{"formula": "amorphous InGaZnO_x (In/Ga/Zn molar ratio 2/3/1)", "case": "O atom (bonded to 3 Ga; 2.63 Å from the defect) at an O vacancy holding two H (charge 0; as two H on metals; the missing O was bonded to 1 In and 2 Ga; nearest metals Ga at 1.8 Å, In at 2.1 Å, Ga at 2.5 Å, Zn at 3.3 Å and Ga at 3.4 Å)", "xc": "LAK on r2SCAN geometries", "remark": "such values missed their lab check; a learned potential made the glass", "¹⁷O C_Q [MHz]": 3.98}
{"formula": "amorphous ternary oxide containing indium and gallium in a mole ratio of 3 to 1", "case": "O atom (bonded to 1 In and 2 Ga at 1.86 to 2.14 Å), defect-free, quenched sample 3", "xc": "HSE06 on r2SCAN geometries", "remark": "such values missed their lab check; a learned potential made the glass", "¹⁷O C_Q [MHz]": 5.13}
{"formula": "amorphous In-Ga-Zn oxide (In:Ga:Zn = 3:1:2)", "case": "O atom (bonded to 3 In and 1 Zn; 3.09 Å from the defect) at interstitial H (charge -1; as H on metal; nearest metals Zn at 1.6 Å, Zn at 1.7 Å, Ga at 3.1 Å, In at 3.3 Å and In at 3.3 Å)", "xc": "HSE06 on r2SCAN geometries", "remark": "such values missed their lab check; a learned potential made the glass; usually not the lowest form at this charge", "¹⁷O C_Q [MHz]": -1.58}
{"formula": "amorphous InGaZnO4 quenched at 3 K/ps", "case": "O atom (bonded to 1 In, 1 Ga and 2 Zn; 3.44 Å from the defect) at an O vacancy (charge +2; the missing O was bonded to 2 Ga and 1 Zn; nearest metals Ga at 1.9 Å, Zn at 1.9 Å, Ga at 2.0 Å, Zn at 3.2 Å and Zn at 3.3 Å)", "xc": "HSE06 on r2SCAN geometries", "remark": "such values missed their lab check; a learned potential made the glass", "¹⁷O C_Q [MHz]": 2.86}
{"formula": "amorphous ternary oxide containing indium and zinc in a mole ratio of 1 to 2", "case": "O atom (bonded to 2 In and 2 Zn; 3.72 Å from the defect) at interstitial H (charge -1; as H on metal; nearest metals Zn at 1.6 Å, In at 1.9 Å, Zn at 2.7 Å, Zn at 2.8 Å and Zn at 2.8 Å)", "xc": "r²SCAN", "remark": "such values missed their lab check; a learned potential made the glass; the structure isn't a minimum in HSE06; usually not the lowest form at this charge", "¹⁷O C_Q [MHz]": 2.47, "η_Q": 0.41}
{"formula": "amorphous InGaZnO_x (In/Ga/Zn molar ratio 1/2/1)", "case": "O atom (bonded to 2 In and 1 Zn; 3.05 Å from the defect) at an O vacancy (charge +2; the missing O was bonded to 1 Ga and 3 Zn; nearest metals Zn at 2.2 Å, Zn at 2.4 Å, Ga at 2.7 Å, Zn at 2.9 Å and In at 3.5 Å)", "xc": "HSE06 on r2SCAN geometries", "remark": "such values missed their lab check; a learned potential made the glass", "¹⁷O C_Q [MHz]": 5.89}
{"formula": "amorphous In-Ga-Zn oxide (In:Ga:Zn = 4:2:3)", "case": "O atom (bonded to 2 In and 1 Zn; 3.38 Å from the defect) at an O vacancy holding one H (charge -1; as H on metal; the missing O was bonded to 3 In; nearest metals In at 1.4 Å, In at 2.1 Å, In at 2.3 Å, Zn at 2.9 Å and Zn at 3.3 Å)", "xc": "r²SCAN", "remark": "such values missed their lab check; a learned potential made the glass; it may ionize in a larger cell; metals trap two of the electrons, and in HSE06 such forms are almost never as stable as charge +1", "¹⁷O C_Q [MHz]": 4.83, "η_Q": 0.61}
{"formula": "amorphous In-Zn oxide (In:Zn = 1:3)", "case": "O atom (bonded to 2 In and 2 Zn; 3.14 Å from the defect) at an O vacancy holding one H (charge +1; as H on metal; the missing O was bonded to 2 In and 1 Zn; nearest metals Zn at 1.8 Å, In at 2.1 Å, Zn at 2.7 Å, In at 2.7 Å and Zn at 2.9 Å)", "xc": "LAK on r2SCAN geometries", "remark": "such values missed their lab check; a learned potential made the glass; includes a lasting rearrangement of the glass", "¹⁷O C_Q [MHz]": 3.32}
{"formula": "amorphous InGaZnO_x (In/Ga/Zn molar ratio 1/3/2)", "case": "O atom (bonded to 2 In and 1 Ga; 3.45 Å from the defect) at an O vacancy holding two H (charge +2; as one H on metal and a hydroxyl; the missing O was bonded to 2 In, 1 Ga and 1 Zn; nearest metals Ga at 1.7 Å, In at 2.2 Å, Zn at 2.6 Å, In at 2.7 Å and Ga at 3.7 Å)", "xc": "LAK on r2SCAN geometries", "remark": "such values missed their lab check; a learned potential made the glass", "¹⁷O C_Q [MHz]": 4.46}
{"formula": "amorphous InGaZnO_x (In/Ga/Zn molar ratio 4/1/1)", "case": "O atom (bonded to 3 In and 1 Zn at 2.00 to 2.41 Å), defect-free, quenched sample 3", "xc": "LAK on r2SCAN geometries", "remark": "such values missed their lab check; a learned potential made the glass", "¹⁷O C_Q [MHz]": -0.80}
{"formula": "amorphous In-Ga-Zn oxide (In:Ga:Zn = 1:1:2)", "case": "O atom (bonded to 2 In and 1 Zn; 2.97 Å from the defect) at an O vacancy holding one H (charge +1; as H on metal; the missing O was bonded to 2 In and 2 Zn; nearest metals Zn at 1.8 Å, In at 2.1 Å, In at 2.3 Å, Zn at 2.5 Å and In at 3.1 Å)", "xc": "HSE06 on r2SCAN geometries", "remark": "such values missed their lab check; a learned potential made the glass", "¹⁷O C_Q [MHz]": 3.85}
{"formula": "amorphous In-Ga-Zn oxide (In:Ga:Zn = 1:4:1)", "case": "O atom (bonded to 1 In, 1 Ga and 1 Zn; 2.52 Å from the defect) at an O vacancy holding two H (charge 0; as two H on metals; the missing O was bonded to 3 Ga; nearest metals Ga at 1.8 Å, Ga at 2.0 Å, Ga at 2.4 Å, Ga at 2.8 Å and Zn at 3.2 Å)", "xc": "LAK on r2SCAN geometries", "remark": "such values missed their lab check; a learned potential made the glass", "¹⁷O C_Q [MHz]": 4.90}
{"formula": "amorphous In-Ga oxide (In:Ga = 1:1)", "case": "O atom (bonded to 2 In and 1 Ga at 1.81 to 2.14 Å), defect-free, quenched sample 2", "xc": "r2SCAN with semicore states", "remark": "such values missed their lab check; a learned potential made the glass", "¹⁷O C_Q [MHz]": 5.22}
{"formula": "amorphous ternary oxide containing indium and gallium in a mole ratio of 1 to 2", "case": "O atom (bonded to 1 In and 2 Ga at 1.84 to 2.07 Å), defect-free, quenched sample 1", "xc": "HSE06 on r2SCAN geometries", "remark": "such values missed their lab check; a learned potential made the glass", "¹⁷O C_Q [MHz]": 5.72}
{"formula": "amorphous ternary oxide containing indium and zinc in a mole ratio of 1 to 1", "case": "O atom (bonded to 2 In and 2 Zn; 3.06 Å from the defect) at an O vacancy (charge 0; the missing O was bonded to 3 In; nearest metals In at 1.8 Å, In at 1.9 Å, In at 2.7 Å, Zn at 3.0 Å and Zn at 3.3 Å)", "xc": "LAK on r2SCAN geometries", "remark": "such values missed their lab check; a learned potential made the glass", "¹⁷O C_Q [MHz]": 2.82}
{"formula": "amorphous In-Ga-Zn oxide (In:Ga:Zn = 5:1:6)", "case": "O atom (bonded to 2 In and 1 Zn at 1.95 to 2.09 Å), defect-free, quenched sample 4", "xc": "r2SCAN with semicore states", "remark": "such values missed their lab check; a learned potential made the glass", "¹⁷O C_Q [MHz]": 4.40}
{"formula": "amorphous InGaZnO_x (In/Ga/Zn molar ratio 2/1/1)", "case": "O atom (bonded to 1 In, 1 Ga and 1 Zn at 1.82 to 2.08 Å) (the lower in coupling of 2 such), defect-free, quenched sample 2", "xc": "r²SCAN", "remark": "such values missed their lab check; a learned potential made the glass; the sign means little, as η is near 1", "¹⁷O C_Q [MHz]": -5.11, "η_Q": 0.97}
{"formula": "amorphous In2O3", "case": "O atom (bonded to 4 In at 2.09 to 2.31 Å) (the lower in coupling of 2 such), defect-free, quenched sample 3", "xc": "HSE06 on r2SCAN geometries", "remark": "such values missed their lab check; a learned potential made the glass; the sign means little, as η is near 1", "¹⁷O C_Q [MHz]": -4.00}
{"formula": "amorphous InGaZnO_x (In/Ga/Zn molar ratio 2/2/1)", "case": "O atom (bonded to 2 In, 1 Ga and 1 Zn at 1.92 to 2.37 Å), defect-free, quenched sample 7", "xc": "LAK on r2SCAN geometries", "remark": "such values missed their lab check; a learned potential made the glass", "¹⁷O C_Q [MHz]": 3.34}
{"formula": "amorphous InGaZnO_x (In/Ga/Zn molar ratio 1/1/4)", "case": "O atom (bonded to 1 In, 1 Ga and 2 Zn at 1.90 to 2.17 Å), defect-free, quenched sample 1", "xc": "LAK on r2SCAN geometries", "remark": "such values missed their lab check; a learned potential made the glass", "¹⁷O C_Q [MHz]": -2.18}
{"formula": "amorphous InGaZnO_x (In/Ga/Zn molar ratio 5/1/3)", "case": "O atom (bonded to 3 In and 1 Zn; 2.96 Å from the defect) at interstitial H (charge -1; as a hydroxyl; nearest metals Zn at 2.4 Å, In at 2.5 Å, In at 2.6 Å, In at 2.9 Å and In at 3.1 Å)", "xc": "LAK on r2SCAN geometries", "remark": "such values missed their lab check; a learned potential made the glass; it may ionize in a larger cell; metals trap two of the electrons, and in HSE06 such forms are almost never as stable as charge +1; includes a lasting rearrangement of the glass", "¹⁷O C_Q [MHz]": -1.48}
{"formula": "amorphous InGaZnO_x (In/Ga/Zn molar ratio 3/1/1)", "case": "O atom (bonded to 2 In and 1 Zn at 1.91 to 2.11 Å), defect-free, quenched sample 4", "xc": "r²SCAN", "remark": "such values missed their lab check; a learned potential made the glass", "¹⁷O C_Q [MHz]": 4.17, "η_Q": 0.72}
{"formula": "amorphous ternary oxide containing indium and zinc in a mole ratio of 5 to 1", "case": "O atom (bonded to 3 In and 1 Zn at 2.03 to 2.18 Å), defect-free, quenched sample 2", "xc": "r2SCAN with semicore states", "remark": "such values missed their lab check; a learned potential made the glass", "¹⁷O C_Q [MHz]": -1.43}